Calculated properties

1. MnFe4Pt3Pd4 (space group Pmmm): MACE-MPA-0 (machine-learned potential) (remark: not the ground state) frequency of the lowest Γ-point optical mode (negative values denote imaginary frequencies) 61.83 cm^-1
2. monoclinic C2H6O6 (space group P2_1/c), P = 6 GPa: HSE06+D3 frequency of the lowest Γ-point optical mode (negative values denote imaginary frequencies) 68.41 cm^-1